Simulation summary

| formula | space group | method | remark | result |
|---|---|---|---|---|
| alpha-strontium cyanamide | - | DFT-r2SCAN | - | rms vibrational amplitude of strontium along a single axis at T = 298 K 0.106 Å; rms vibrational amplitude of carbon along a single axis at T = 298 K 0.104 Å; rms vibrational amplitude of nitrogen along a single axis at T = 298 K 0.120 Å |
| ordered HfSe1.5S1.5 | #6 | r2SCAN and r2SCAN+rVV10 | signs depend on the cell's orientation | r11^ion 0.72 pm/V; r51^ion 0.00 pm/V; r13^ion -0.14 pm/V; r62^ion 0.23 pm/V; r33^ion 0.40 pm/V; r31^ion 0.24 pm/V |